crystal; space group; case; functional; remark; lattice thermal conductivity reduction at 300 K [%]; defect-induced thermal resistivity at 300 K [m K/kW]
wurtzite GaN; -; Hg substituting for Ga, charge state -1, free-carrier scattering neglected, defect concentration 1 × 10²⁰ cm⁻³, directionally averaged; HSE06 (partly with r2SCAN force constants) + T-matrix and Boltzmann transport; "the same calculation in r2SCAN missed its lab check on dopants that give free carriers; the defect's scattering is probably a little low; from a small supercell, whose images affect the defect strongly"; 61; 6.5
3C-SiC; F-43m; Sn on C's site, neutral, 1e20 defects/cm³; r2SCAN + T-matrix and Boltzmann transport; "this method missed its lab check; may not be converged in the phonon mesh"; 64; 3.6
diamond cubic Si; Fd-3m; Bi on Si's site, charge +1, no free-carrier scattering, 1e20 defects/cm³; PBEsol (partly with r2SCAN force constants) + T-matrix and Boltzmann transport; "the same calculation in r2SCAN missed its lab check on dopants that give free carriers; from a small supercell, whose images affect the defect strongly"; 62; 12
zinc-blende AlP; F-43m, No. 216; vacant P lattice site, [defect] = 1×10²⁰ cm⁻³, q = +1, ignoring scattering from mobile carriers; r2SCAN + T-matrix and Boltzmann transport; "this method missed its lab check on dopants that give free carriers; the defect's scattering is probably a little low; a lower structure may have been missed; this charge state may not be the stable one; rough, as an atom is too loosely held to be harmonic"; 67; 19
baddeleyite-type HfO2; -; interstitial Ni, charge state +2, free-carrier scattering neglected, defect concentration 1 × 10²⁰ cm⁻³, directionally averaged; PBEsol (partly with r2SCAN force constants) + T-matrix and Boltzmann transport; "the same calculation in r2SCAN missed its lab check on dopants that give free carriers; the defect's scattering is probably a little low; the host's anharmonic force constants fit less well than usual"; 14; 12
zinc-blende GaP; F-43m, No. 216; interstitial H, [defect] = 1×10²⁰ cm⁻³, q = -1, ignoring scattering from mobile carriers; PBEsol (partly with r2SCAN force constants) + T-matrix and Boltzmann transport; "the same calculation in r2SCAN missed its lab check on dopants that give free carriers; the defect's scattering is probably a little low; may not be converged in the phonon mesh"; 64; 18
wurtzite ZnO; P63mc; B on Zn's site, charge +1, no free-carrier scattering, 1e20 defects/cm³, averaged over directions; r2SCAN + T-matrix and Boltzmann transport; "this method missed its lab check on dopants that give free carriers; the defect's scattering is probably a little low"; 26; 7.5
beta-Ga2O3; C2/m, No. 12; vacant O lattice site, fourfold-coordinated O site, neutral, defect concentration 1×10²⁰ cm⁻³, directionally averaged; PBEsol (partly with r2SCAN force constants) + T-matrix and Boltzmann transport; "the same calculation in r2SCAN missed its lab check; probably a little high, from the phonon mesh; a lower structure may have been missed; this charge state may not be the stable one"; 18; 13
AlSb; F-43m, No. 216; Ge substituting for Al, [defect] = 1×10²⁰ cm⁻³, q = +1, ignoring scattering from mobile carriers; PBEsol (partly with r2SCAN force constants) + T-matrix and Boltzmann transport; "the same calculation in r2SCAN missed its lab check on dopants that give free carriers; the defect's scattering is probably a little low"; 22; 6.7
cubic BAs; F-43m, No. 216; Cr substituting for B, defect charge +1, spin moment 2 μ_B, concentration 1·10²⁰ cm⁻³, neglecting scattering by free electrons and holes; HSE06 (partly with r2SCAN force constants) + T-matrix and Boltzmann transport; "the same calculation in r2SCAN missed its lab check on dopants that give free carriers; leaves out scattering by the defect's spin or reorientation; from a small supercell, whose images affect the defect strongly"; 92; 7.4
zinc-blende GaAs; F-43m; F on As's site, charge +2, F relaxed off the site, no free-carrier scattering, 1e20 defects/cm³; PBEsol (partly with r2SCAN force constants) + T-matrix and Boltzmann transport; "the same calculation in r2SCAN missed its lab check on dopants that give free carriers; the defect's scattering is probably a little low"; 58; 39
zinc-blende InP; -; interstitial H, [defect] = 1×10²⁰ cm⁻³, q = +1, ignoring scattering from mobile carriers; r2SCAN + T-matrix and Boltzmann transport; "this method missed its lab check on dopants that give free carriers; the defect's scattering is probably a little low; rough, as an atom is too loosely held to be harmonic"; 67; 31